DFT results

| compound | system | theory | remark | soft-mode frequency along the a axis [cm⁻¹] | soft-mode frequency along the b axis [cm⁻¹] | frequency of the soft mode polarized along c [cm⁻¹] | soft-mode fraction of the ionic dielectric constant along a | soft-mode share of the b-axis lattice permittivity | fraction of the c-axis ionic permittivity due to the soft mode |
|---|---|---|---|---|---|---|---|---|---|
| rutile TiO2 with 1 Sc for Ti and 1 Sb for Ti in 16 formula units | lowest arrangement found, stress-free, space group Fmmm, the ideal rutile cell's axes a ≤ b | LDA | the same calculation in r2SCAN+rVV10 missed its lab check; functionals disagree on whether it's polar; undoped rutile TiO2 comes out much too soft | 41 | 41 | 20 | 0.46 | 0.46 | 0.93 |
| (Li, F)-codoped rock-salt MgO (2 Li replacing Mg, 2 F replacing O, 16 formula units) | lowest arrangement found, stress-free, space group Fmmm, pseudocubic axes a ≤ b ≤ c | LDA | the same calculation in r2SCAN+rVV10 missed its lab check | 293 | 429 | 429 | 0.20 | 0.24 | 0.24 |
| BaZrO$_3$ perovskite (2 Gd_Ba + 1 Ba vacancy per 8 f.u.) | lowest arrangement found, stress-free, space group Pmm2, pseudocubic axes a ≤ b ≤ c | GGA-PBEsol | the same calculation in r2SCAN+rVV10 missed its lab check; the cell is polar, so this may be a frozen ferroelectric's response | 232 | 199 | 137 | 0.21 | 0.11 | 0.11 |
| SrHfO$_3$ perovskite (2 Bi_Sr + 1 Sr vacancy per 8 f.u.) | lowest arrangement found, stress-free, space group Pm, pseudocubic axes a ≤ b ≤ c | r²SCAN+rVV10 | this method missed its lab check; the cell is polar, so this may be a frozen ferroelectric's response | 63 | 202 | 57 | 0.18 | 0.09 | 0.18 |
| perovskite BaZrO3 with 1 Ge for Zr in 8 formula units | stress-free, space group C2/m, pseudocubic axes a ≤ b ≤ c | LDA | the same calculation in r2SCAN+rVV10 missed its lab check; its symmetry isn't settled | 118 | 118 | 118 | 0.31 | 0.21 | 0.21 |
| perovskite-phase BaTiO$_3$ with 1 tungsten substituted for titanium and 1 barium vacancy for every 8 formula units | lowest arrangement found, stress-free, space group R3m, pseudocubic axes a ≤ b ≤ c | GGA-PBEsol | the same calculation in r2SCAN+rVV10 missed its lab check; the cell is polar, so this may be a frozen ferroelectric's response | 67 | 67 | 67 | 0.18 | 0.18 | 0.18 |
| anatase TiO$_2$:Y,Li (1 Y replacing Ti, 1 interstitial Li, 16-formula-unit cell) | lowest arrangement found, stress-free, space group P1, the ideal anatase cell's axes a ≤ b | r²SCAN+rVV10 | this method missed its lab check; the cell is polar, so this may be a frozen ferroelectric's response | 238 | 230 | 326 | 0.57 | 0.47 | 0.26 |
| anatase TiO$_2$:In,Ta (1 In and 1 Ta at Ti sites, 16-formula-unit cell) | lowest arrangement found, stress-free, space group Pm, the ideal anatase cell's axes a ≤ b | GGA-PBEsol | the same calculation in r2SCAN+rVV10 missed its lab check; functionals disagree on whether it's polar; the cell is polar, so this may be a frozen ferroelectric's response | 81 | 78 | 301 | 0.10 | 0.19 | 0.28 |
| perovskite CaTiO$_3$ with 1 Mg and 2 Nb both substituting for Ti per 8 formula units | lowest arrangement found, stress-free, space group P1, pseudocubic axes a ≤ b ≤ c | LDA | the same calculation in r2SCAN+rVV10 missed its lab check; the cell is polar, so this may be a frozen ferroelectric's response | 62 | 62 | 83 | 0.28 | 0.33 | 0.10 |
| BaTiO$_3$ (perovskite, 8 f.u. cell, 1 Na in place of Ba, 1 F in place of O) | lowest arrangement found, stress-free, space group P1, pseudocubic axes a ≤ b ≤ c | GGA-PBEsol | the same calculation in r2SCAN+rVV10 missed its lab check; functionals give different space groups; the cell is polar, so this may be a frozen ferroelectric's response | 49 | 229 | 154 | 0.85 | 0.28 | 0.10 |
| perovskite SrHfO$_3$ with 1 In and 1 Nb both substituting for Hf per 8 formula units | lowest arrangement found, stress-free, space group P-1, pseudocubic axes a ≤ b ≤ c | r²SCAN+rVV10 | this method missed its lab check | 134 | 139 | 139 | 0.16 | 0.09 | 0.11 |
| perovskite-phase SrZrO$_3$ with 2 indium substituted for zirconium and 1 oxygen vacancy for every 8 formula units | lowest arrangement found, stress-free, space group Pm, pseudocubic axes a ≤ b ≤ c | LDA | the same calculation in r2SCAN+rVV10 missed its lab check | 107 | 224 | 235 | 0.16 | 0.26 | 0.13 |